Q: What does r2SCAN+rVV10 give for a 2-atom W cluster on Si(100)-(2×1), with one Cl on each dimer atom (lowest form found, including any reaction with the surface) (remark: it reacts with the surface, and a lower structure may well be missing)?
A: The shortest W-W bond length in the cluster is 2.34 Å, the nearest-neighbor distance to a surface Cl atom is 2.24 Å, the Q_Bader of the cluster is 1.84 e, the net Hirshfeld spin moment of the cluster is 0.0 μB and the cluster–support adhesion energy, E_adh (gas-phase cluster fixed in the adsorbed geometry as reference, positive for binding) is 8.40 eV.

Task: estimate the HSE06 result for a pair made of a germanium substitutional on aluminum and a zirconium substitutional on aluminum in wurtzite AlN (No. 186) (in its lowest form at each charge) (remark: the pair may not be bound; not checked against measurements).
Answer: relaxation volume in charge state +2 with the Fermi level at the valence band maximum 9.4 Å3, relaxation volume ΔV_rel of the +2 charge state, Fermi energy at the conduction band edge 23.4 Å3, strain derivative of the defect formation energy, dE_f/dε, for biaxial tension in the (001) plane, q = +2, EF at the VBM -41 meV/%, strain sensitivity of the defect formation energy under [100] uniaxial tensile stress, signed minimum over orientations (q = +2, Fermi level at VBM) -25 meV/% and maximum strain derivative of the defect formation energy over orientations, uniaxial tension along [100], charge state +2, Fermi level at the VBM -8 meV/%

Q: What does ωB97M-V/C-PCM//B3LYP-D4 give for Si–N bond cleavage by aqueous H2PO4⁻ in the silicon nitride cluster model Si(NH2)2F-N(SiH3)2 (3 further explicit waters, etchant at 1 mol/L, associative path) (remark: this method missed its lab check; in ωB97M-V/SMD it lies below a neighboring minimum, so is no barrier from that side)?
A: The free energy of the H-transfer transition state TS4 relative to the isolated reactants at 25 °C is -13.6 kJ/mol.

Q: What does r2SCAN with a full core hole give for an O atom (neighbours Zn at 1.96 Å (which has 3 O), Zn at 2.00 Å (4 O), In at 2.16 Å (5 O), In at 2.20 Å (4 O); 2.58 Å from the defect) at an O vacancy (charge 0; the missing O was bonded to 2 In and 1 Zn; nearest metals In at 1.8 Å, Zn at 2.0 Å, In at 2.1 Å, In at 3.5 Å and Ga at 3.5 Å) in In-Ga-Zn oxide (amorphous, 4:2:3 metal atomic ratio) (remark: such values missed their lab check; a learned potential made the glass)?
A: The O K-edge XAS onset shift vs. the same atom in the defect-free structure is 0.18 eV and the shift in the center of gravity of the O K-edge absorption relative to the same atom without the defect is -0.05 eV.

Q: What does r2SCAN give for an O atom (bonded to 1 Ga and 2 Zn; 3.34 Å from the defect) at an O vacancy (charge 0; the missing O was bonded to 4 Zn; nearest metals Zn at 1.5 Å, Zn at 1.6 Å, Zn at 1.7 Å, Zn at 2.9 Å and Zn at 3.2 Å) in In-Ga-Zn oxide (amorphous, 5:1:6 metal atomic ratio) (remark: not checked against measurements; a learned potential made the glass; with the core hole its sign may differ)?
A: The initial-state contribution to the O 1s binding energy shift from the average over O atoms in the defect-free film is -0.05 eV and the O 1s binding energy shift in the initial-state approximation, relative to the same atom without the defect is -0.06 eV.

Q: What does r2SCAN on HSE06 geometries give for a strontium substitutional on hafnium in HfZrO4 (No. 7) (polar orthorhombic phase, Hf and Zr in alternate (001) planes, charge -1, spin 1/2, about C1 symmetry, nucleus: O with 2 Hf at 2.04 to 2.14 Å and 1 Zr at 2.16 Å, 4.56 Å from the atom with the most spin) (remark: this charge is never the stable one)?
A: The oxygen-17 quadrupole coupling constant (QCC) is 1.32 MHz and the Voronoi spin population of the atom is 0.023 electrons.

Task: estimate the HSE06 on r2SCAN geometries result for an extra Co atom in amorphous Y2O3 (charge +2, Fermi level at mid-gap, mean over cells' lowest sites) (remark: not checked against measurements; a learned potential made the glass; the glass settled further in some cells).
Answer: solution energy referenced to the isolated Co atom -3.67 eV

Q: What does PBEsol on HSE06 geometries give for Hf on Al's site next to La on Al's site in α-Al2O3 (R-3c) (charge +2, spin 1/2, about C1 symmetry, nucleus: Al with 6 O at 1.78 to 2.03 Å, 1.97 Å from the atom with the most spin)?
A: The e²qQ/h of ²⁷Al is 5.22 MHz and the Voronoi spin population of the atom is -0.005 electrons.